At the PBEsol on HSE06 geometries level, a C substitutional on Al in alpha-aluminum(III) oxide in R3̄c (charge +2, spin 1/2, about C1 symmetry, nucleus: Al with 5 O at 1.80 to 1.93 Å, 1.88 Å from the atom with the most spin) shows an aluminum-27 nuclear quadrupole coupling eQV_zz/h of 5.88 MHz and a local spin population from Voronoi analysis of -0.002 electrons.
At the r²SCAN on HSE06 geometries level, a P substitutional on N in aluminium nitride (charge +3, spin 1/2, about C1 symmetry, nucleus: Al with 4 N at 1.87 to 2.01 Å, 3.06 Å from the atom with the most spin) (remark: a lower, rearranged state exists) shows an aluminum-27 nuclear quadrupole coupling eQV_zz/h of 10.3 MHz and a local spin population from Voronoi analysis of 0.007 electrons.